Computed values

| Formula | Space group | Case | Theory | Remark | Result |
|---|---|---|---|---|---|
| 4H-SiC | P63mc | Ga_Si–F_i center, 4H polytype, charge -1, spin 1/2, on the hexagonal site of Si, about C1 symmetry, nucleus: Si with 4 C at 1.83 to 1.89 Å, 1.83 Å from the atom with the most spin, mean of 2 alike | HSE06 hybrid DFT | this charge is never the stable one; the isotropic part lacks core polarization | ²⁹Si principal hyperfine coupling constant (smallest in magnitude) 27.6 MHz; ²⁹Si principal hyperfine coupling constant (intermediate in magnitude) 29.6 MHz; largest-magnitude principal component of A(²⁹Si) 31.5 MHz |
| Pca2₁ HfO2 with 6.25% Gd on cation sites and 3.12% F on anion sites | - | mechanically free, single SQS configuration Hf30Gd2O62F2, uniform polarization flip, spacer layers turn polar and polar layers turn into spacers | HSE06 on r2SCAN+rVV10 geometries | another path to the same state is lower; 4f levels left out | calculated band gap Eg (at the transition state) 6.68 eV |
| Al(CH3)2ClF(a) → Al(CH3)2F(a) + Cl(a) on RuAl(110)-Al/Ru | - | - | optB88-vdW//rev-vdW-DF2 | this method puts whole depositions too far uphill; an adsorbate has partly split | ΔrE for separately adsorbed species -0.48 eV |
| amorphous In-Zn oxide (In:Zn = 5:1) | - | O atom (bonded to 4 In; 3.42 Å from the defect) at an O vacancy with one H 3.7 Å away (charge -1; as H on metal; the missing O was bonded to 3 In; the metals nearest to the vacant site are In at 1.9 Å, In at 2.0 Å, In at 2.4 Å, In at 2.7 Å and Zn at 4.0 Å) | HSE06 on r2SCAN geometries | such values missed their lab check; a learned potential made the glass; the structure isn't a minimum in HSE06; it may ionize in a larger cell; metals trap two of the electrons, and in HSE06 such forms are almost never as stable as charge +1 | nuclear quadrupole coupling constant C_Q of ¹⁷O 1.40 MHz |
| a-In–Ga–Zn–O with cation ratio In:Ga:Zn = 1:3:6 | - | Ga atom (bonded to 5 O; to 4 O without the defect; 3.30 Å from the defect) at interstitial H (charge +1; as a hydroxyl; nearest metals Zn at 2.3 Å, Zn at 2.4 Å, Zn at 2.5 Å, Zn at 2.6 Å and In at 2.8 Å) | LAK on r2SCAN geometries | such values missed their lab check; a learned potential made the glass; includes a lasting rearrangement of the glass | quadrupole interaction constant C_Q of the ⁷¹Ga nucleus -15.0 MHz |
| Mo | Im-3m | interstitial H-H pair, supercell: 108 sites, separation: 2.20 Å, shared host neighbors: 2, Mo neighbors of each H: 4 | PBEsol on rescaled r2SCAN geometries | not checked against measurements | binding energy (positive for attraction) 0.034 eV |
| perovskite BaTiO3:La,N (1 La_Ba + 1 N_O per 8 f.u.) | - | zero-stress geometry with Cm symmetry, lowest-energy atomic arrangement found, axes chosen so that apc ≤ bpc ≤ cpc | PBEsol on r2SCAN+rVV10 geometries | not checked against measurements | mean Z*aa(Ti) 6.47 e; mean Born effective charge Z*bb of Ti 6.47 e; average dynamical effective charge of titanium in the c direction 6.07 e; mean Z*aa(O) -3.17 e; mean Born effective charge Z*bb of O -3.17 e; average dynamical effective charge of oxygen in the c direction -2.89 e |
| Co substituting for Si at the (101) twin boundary in C54 TiSi2 | - | 1.24 solute atoms per nm², with a the shortest axis and c the longest | DFT (PBEsol) | not checked against measurements | segregation energy from the same sort of site in bulk TiSi2 (negative if bound) at the most stable site -1.02 eV |
| Ni(CH2CHCH) on the Al/Ni-terminated (110) surface of NiAl at an initial Al(CH3) coverage of 6.4 nm⁻² | - | 0.94 nm² of surface per periodic cell | rev-vdW-DF2 | this method missed its lab check on clean surfaces; the layer rearranges into a higher form than its reference, and a lower one may exist; an adsorbed state may be short-lived; it binds differently on the clean surface | change in adsorbate binding energy from the clean surface (positive = weakened, negative = strengthened) 0.31 eV |
| a-In-Ga-O (cation ratio In:Ga = 1:2) | - | O atom (bonded to 2 In and 2 Ga at 1.94 to 2.23 Å), defect-free, melt-quenched sample 4 | LAK on r2SCAN geometries | such values missed their lab check; a learned potential made the glass | nuclear quadrupole coupling constant C_Q of ¹⁷O -2.71 MHz |
| ZrHfO4 | Pc | La_Hf–Vac_O center, polar orthorhombic phase, Hf and Zr in alternate (001) planes, charge -1, on the O site with 2 Hf at 2.04 to 2.13 Å and 1 Zr at 2.17 Å, atom: O with 2 Zr at 2.10 to 2.24 Å, 1 Hf at 2.15 Å and 1 La at 2.47 Å, 2.5 Å from the defect | r2SCAN ΔSCF | such values missed their lab check | O 1s core-level shift relative to the same site in the perfect crystal -0.53 eV; O 1s XPS chemical shift vs. the mean of all oxygen sites in the defect-free crystal -0.30 eV; initial-state O 1s binding-energy shift with respect to the corresponding site in the pristine crystal -0.46 eV; final-state contribution to the O 1s core-level shift relative to the same site in the perfect crystal -0.07 eV |
| amorphous Ga-Zn oxide (Ga:Zn = 1:5) | - | Zn atom (bonded to 4 O at 1.93 to 2.16 Å), defect-free, quenched sample 3 | r2SCAN with semicore states | such values missed their lab check; a learned potential made the glass | ⁶⁷Zn quadrupolar coupling constant C_Q 30.3 MHz |
| reaction Ru(C2H5)Cp(CO)2* + O* → Ru(cyclo[CCHCHCHCH])(C2H5)(CO)2* + OH* on Ru(0001) precovered with 5.0 O per nm² | - | 1.59 nm² of surface per periodic cell | harmonic transition-state theory on rev-vdW-DF2 | this method missed its lab check on clean surfaces' barriers; may be too fast, as any rise to the separated fragments isn't counted | log₁₀(k1/s⁻¹), forward step, per site with θ = 1 for each adsorbed reactant, T = 200 °C 3.9; log₁₀(k1/s⁻¹), forward step, per site with θ = 1 for each adsorbed reactant, T = 300 °C 5.4; log₁₀(k1/s⁻¹), forward step, per site with θ = 1 for each adsorbed reactant, T = 400 °C 6.5 |
| bare β-Si3N4(10-10) | - | C atom (in C2H6N; bonded to 3 H and N; one of 2 alike) of reacted Hf(NMe2)4 (split into C6H17HfN3 (on N and Si), H (on N) and C2H6N (on Si)), coverage 0.76 per nm² | HSE06 ΔSCF on r2SCAN+rVV10 geometries | its lab check passed, but had no case like this; other products may be lower | C 1s binding energy (referenced to the vacuum level of the adsorbate-free surface, calibrated to one measured line) 291.61 eV |
| WSi2 | I4/mmm | Ir dissolved, chemical-potential range limited by precipitation of the pure elements or by vacancies forming spontaneously, without other compounds as competing phases | PBEsol on r2SCAN geometries | not checked against measurements; may not be converged with the cell's size; this route is in doubt | activation energy for interstitial diffusion at equilibrium under W-rich conditions, referenced to the most stable site 6.83 eV; activation energy for interstitial diffusion at equilibrium under Si-rich conditions, referenced to the most stable site 8.17 eV |
| diamond cubic Si | Fd-3m | Ca_i center, charge 0, spin 1, about C3v symmetry, nucleus: Si with 4 Si at 2.33 to 2.49 Å and 1 Ca at 2.82 Å, 2.82 Å from the atom with the most spin, mean of 3 alike | DD-PBE0 on HSE06 geometries | probably depends on the cell's size; rough, as it's sensitive to the k-mesh; the isotropic part lacks core polarization | isotropic part of the ²⁹Si hyperfine tensor 0.64 MHz; A_dip(²⁹Si) (A∥ = A_iso + 2A_dip) -2.08 MHz |
| beta-Ga2O3 (C2/m) containing 1.6×10²¹ selenium atoms per cubic centimeter in place of 4.17% of its gallium atoms | - | periodically repeated neutral dopants, site with 4 O neighbors and point symmetry m, r2SCAN lattice constants of the pristine host, no SOC | TASK on r2SCAN geometries | not checked against measurements; another form is close in energy, and other methods may prefer it | calculated centroid of the majority-spin Se p-derived in-gap level, measured from the valence band maximum 1.99 eV; calculated lower edge of the majority-spin Se p in-gap level relative to the valence band maximum 1.96 eV; calculated upper band edge of the in-gap Se p level (majority spin) above the VB edge 2.02 eV; electron filling of the majority-spin selenium p level in the bandgap 100 %; share on Se of the majority-spin Se p level in the gap 47 % |
| AsH3 adsorbate on the clean (111) surface of nickel | - | molecularly adsorbed at 1.20 per nm² | vdW-DF2 | the same calculation in r2SCAN+rVV10 missed its lab check; at best metastable, as a reacted form is lower in r2SCAN+rVV10 | energy of adsorption, negative when adsorption is favorable -0.55 eV |
| the aqueous cleavage of the Si-O bond of Si(CH3)2(OH)-OSiH3 (a cluster model of a low-k organosilicate) by HO2⁻ (keeping its O-O bond) | - | 3 further explicit waters, etchant at 1 mol/L, associative path | LC-ωPBE-D3(BJ)/SMD//B3LYP-D4 | this method missed its lab check | ΔGRC relative to isolated reactants (T = 25 °C) -3.3 kJ mol⁻¹; relative Gibbs energy of TS1 (Si-O formation, 25 °C, separated reactants taken as zero) 47.2 kJ mol⁻¹; Gibbs energy of the addition intermediate at 25 °C measured from the isolated reactants 40.2 kJ mol⁻¹; ΔG‡(TS2) with respect to the separated reactants for Si–O bond scission at 25 °C 61.1 kJ mol⁻¹; relative Gibbs energy of the post-reaction complex (25 °C, separated reactants as zero) 13.5 kJ mol⁻¹ |
| wurtzite ZnO(0001) capacitor with shorted CoAl(110) electrodes | - | 8 cation planes thick, CsCl-type CoAl strained to fit the film, single domain | HSE06 band edges on the r2SCAN+rVV10 line-up | this method missed its lab check; an interface reacted; carriers spilled into the film in r2SCAN+rVV10, so barriers and fields reflect a pinned band edge, not the interface | electron Schottky barrier height with polarization pointing away from the interface -0.55 eV; electron barrier height for polarization directed toward the interface 0.65 eV; hole SBH at the interface on the tail side of the polarization vector 3.09 eV; Φp (P pointing toward the interface) 1.89 eV |
| bridged organosilica glass (SiCOH) with 25% CH2 and 75% O bridges (simulated as Si32C16O48H32) | - | reaction Si-O + CH3OH → Si-OCH3 + H-O of one molecule with one Si-O bond, attack on Si bonded to 3 O and 1 C, cleaving one typical 1.62 Å bond to O that bridges 2 Si at 143° | r2SCAN+rVV10 | the glass is a bond-switching model | ZPE correction to the energy of the unreacted molecule next to the bond (relative to the free gas and bare glass) 0.03 eV |
| a-In–Ga–Zn–O with cation ratio In:Ga:Zn = 1:1:2 | - | O atom (bonded to 1 In and 3 Zn; 3.78 Å from the defect) at an O vacancy holding one H (charge -1; as H on metal; the missing O was bonded to 1 In and 3 Zn; nearest metals Zn at 1.7 Å, In at 1.8 Å, Zn at 2.2 Å, Zn at 2.5 Å and Zn at 3.5 Å) | r2SCAN meta-GGA | such values missed their lab check; a learned potential made the glass; it may ionize in a larger cell; metals trap two of the electrons, and in HSE06 such forms are almost never as stable as charge +1 | nuclear quadrupole coupling constant C_Q of ¹⁷O 3.00 MHz; EFG asymmetry parameter η 0.28 |
| Mo-site-doped 2H-MoSe2 (P63/mmc) with an atomic ratio Ru/(Mo + Ru) of 4.17% (6.7×10²⁰ cm⁻³) | - | bulk layered material, dopants in the neutral charge state, periodically repeated, pristine-host r2SCAN+rVV10 cell, C2v (mm2) point symmetry at the dopant site, without SOC | r2SCAN on r2SCAN+rVV10 geometries | not checked against measurements; another form is close in energy, and other methods may prefer it | calculated average energy of the next-to-lowest dopant band within the band gap, referenced to the valence-band maximum 1.00 eV; calculated lower edge of the second-lowest in-gap impurity band relative to the valence band maximum 0.87 eV; calculated upper edge of the second-lowest in-gap impurity band relative to the VBM 1.08 eV; occupation of the second-lowest in-gap impurity band 0.0 %; localisation on Ru of the next-to-lowest impurity band in the gap 24 %; projection onto Ru's neighbours of the second-lowest in-gap impurity band 12 % |
| (111) face of bare aluminum | - | ordered monolayer of the phosphonic acid C6H6F9O3P (R-PO(OH)2 → RPO3H* + ½ H2, R = 1H,1H,2H,2H-perfluorohexyl), molecular coverage 2.42 nm⁻², 1 per periodic cell | rev-vdW-DF2 | this kind of calculation missed its lab check | SAM thickness (uncoated surface's top atom to molecules' top atom, H atoms excluded) 8.8 angstrom |
| rutile TiO2 | P42/mnm | Re on Ti's site, charge 0, spin 3/2, about D2h symmetry, nucleus: O with 3 Ti at 1.92 to 2.00 Å, 4.62 Å from the atom with the most spin, mean of 4 alike | HSE06 hybrid DFT | - | ¹⁷O principal hyperfine coupling constant (smallest in magnitude) 0.03 MHz; principal component of A(¹⁷O) with the second-largest magnitude -0.06 MHz; oxygen-17 hyperfine interaction tensor eigenvalue farthest from zero -0.51 MHz; A_iso^core(¹⁷O) 0.04 MHz |
| tetragonal MoSi2(110)/bcc Ta(110) coincidence interface with Cu substituting for Si | - | Γ = 1/1.06 atoms/nm², 3:7 interface supercell, twisted by 24.7°, Ta lattice strained 1.4% and -3.1% | r2SCAN meta-GGA | this method missed its lab check; an idealized interface, with no sites tried inside the Ta; the conductor would break within itself first | Rice-Wang change in work of separation per solute atom, solute on the Ta fracture surface (negative if embrittling) -0.02 eV; change in the Griffith work of interfacial separation due to the solute (solute on the Ta fracture surface) 0.00 J/m² |
| gaseous MoBr | - | name: molybdenum monobromide | G0W0@ωB97X-D3(BJ)//ωB97X-D3(BJ) | not checked against measurements | negative of the energy of occupied level 7 relative to vacuum, counted from the highest, degenerate levels grouped 11.2 eV; negative of the energy of occupied level 8 relative to vacuum, counted from the highest, degenerate levels grouped 22.5 eV |
| H_i near the HfO2/GaN(0001) interface | - | 1.2 Å into the GaN from interface 1, the Ga face, (0001), of GaN against HfO2, bonded to 1 N at charge +1, bonded to 1 Ga + 1 Hf at charge -1, Fermi level at the VBM of GaN, against H2 molecules | HSE06 hybrid DFT | one site in one model; its depth differs with its charge; not checked against measurements | formation energy, charge state -1 2.98 eV |
| monoclinic ZrO2 | P21/c | Mg_Zr–Si_Zr center, charge -1, spin 1/2, about C1 symmetry, nucleus: O with 3 Zr at 2.06 to 2.18 Å, 2.51 Å from the atom with the most spin | r2SCAN on HSE06 geometries | this charge is never the stable one; in a test radical the isotropic part was over 25% off the all-electron value | a_iso(¹⁷O) -21.5 MHz; axial component of the ¹⁷O hyperfine tensor, (A∥ − A_iso)/2 -17.0 MHz |
| a-In–Ga–Zn–O with cation ratio In:Ga:Zn = 2:3:1 | - | O atom (bonded to 1 In and 2 Ga; 2.78 Å from the defect) at an O vacancy (charge 0; the missing O was bonded to 1 In, 2 Ga and 1 Zn; nearest metals In at 1.6 Å, Ga at 1.7 Å, Ga at 2.3 Å, Zn at 2.8 Å and Ga at 3.4 Å) | LAK on r2SCAN geometries | such values missed their lab check; a learned potential made the glass | nuclear quadrupole coupling constant C_Q of ¹⁷O 3.45 MHz |
| Ta replacing Cu at the Σ5 [001](210) symmetrical tilt boundary of fcc Cu | - | one tantalum atom for every 0.14 nm² of grain boundary, elongated normal to it at 0 K with transverse dimensions constrained, 30-site bicrystal of least width 3.6 Å, boundaries separated by 12 Å, strain based on the clean bicrystal's length, positive values tensile | DFT (PBEsol) | - | normal stress σ at a strain of 18% 20.6 GPa; normal stress σ at a strain of 21% 21.7 GPa; normal stress σ at a strain of 24% 22.3 GPa; normal stress σ at a strain of 27% 22.7 GPa; normal stress σ at a strain of 30% 23.0 GPa |
| orthorhombic Hf0.5Zr0.5O2(100)/amorphous SiO2 stack | - | O atom (bonded to 2 Si at 1.62 Å with an angle of 116°; 3.7 Å from the defect's centre; 1.7 Å into the amorphous SiO2 from the interface) at an O vacancy (charge +2; 0.6 Å into the amorphous SiO2 from the interface) in a stack | HSE06 ΔSCF | atoms' shifts narrowly missed their lab check; one small model of the interface; the alloy is an ordered stand-in; includes a wider rearrangement of the stack; atoms move off their sites | O 1s core-level shift relative to the same atom in the defect-free structure 2.41 eV |